crystal & space group & system & method & net spin on all the Hf atoms [electrons] & net spin on all the O atoms [electrons] & net spin on all the Sr atoms [electrons] & net spin on all the Ta atoms [electrons] \\
\hline
monoclinic HfO2 & P21/c & Sr on Hf's site next to Ta on Hf's site, charge -2, spin 1/2, about C1 symmetry & HSE06 hybrid DFT & 0.08 & 0.25 & 0.00 & 0.67 \\